First-principles data

Calculations on substitutional As on the Si site (As_{Si}) in alpha-quartz silicon dioxide (charge 0, spin 1/2, about C2 symmetry, nucleus: O with 2 Si at 1.61 to 1.62 Å, 4.17 Å from the atom with the most spin, mean of 2 alike) with HSE06 hybrid DFT (remark: this charge is never the stable one) yield an isotropic ¹⁷O hyperfine coupling a of -3.50 MHz, an axial ¹⁷O hyperfine coupling b (A∥ = a + 2b) of -2.66 MHz, a quadrupole coupling eQVzz/h of ¹⁷O of -4.98 MHz, a field-gradient asymmetry η of 0.30, a net spin on the atom (in its Voronoi cell) of 0.014 electrons and a net p spin on the atom (in its PAW sphere) of 0.012 electrons.
With HSE06 hybrid DFT, we obtain for Ta on Hf's site in monoclinic HfO2 (space group P21/c) (charge -1, spin 1, about C1 symmetry, nucleus: O with 3 Hf at 2.13 to 2.23 Å and 1 Ta at 2.21 Å, 2.21 Å from the atom with the most spin) an isotropic ¹⁷O hyperfine coupling a of 1.96 MHz, an axial ¹⁷O hyperfine coupling b (A∥ = a + 2b) of -2.08 MHz, a quadrupole coupling eQVzz/h of ¹⁷O of -0.99 MHz, a field-gradient asymmetry η of 0.14, a net spin on the atom (in its Voronoi cell) of 0.078 electrons and a net s spin on the atom (in its PAW sphere) of -0.001 electrons.